oxygen-doped 2H-WSe$_{2}$ (P63/mmc) at a doping level of 6.7×10²⁰ atoms/cm³ (2.08% Se-site substitution) (periodically doped bulk layered solid, neutral dopants, cell held at the pristine r2SCAN+rVV10 size and shape, no spin-orbit interaction) was studied in HSE06 on r2SCAN+rVV10 geometries (remark: not checked against measurements), where its number of free carriers each dopant contributes to the host bands equals 0.00, its calculated host E$_{g}$ without dopants equals 1.497 eV and its calculated lowest unoccupied minus highest occupied band energy in the doped supercell over the k-point set equals 1.481 eV.